1. Kr (P63/mmc): DD-r²SCANH theoretical energy gap 12.2 eV; vs experiment: Kr (solid): band gap = 11.6 eV (ionization to conduction band bottom)